DFT results

1. Zn₅HgSe₆ in Pm, #6, biaxially strained by +2% in the (001) plane, cell otherwise fixed: DFT (LDA) directional harmonic mean hole mass ⟨1/m_h*⟩⁻¹ 0.142 m_0, strain-induced change in total energy 8.663 meV per atom, average in-plane stress (tensile positive) 2.914 GPa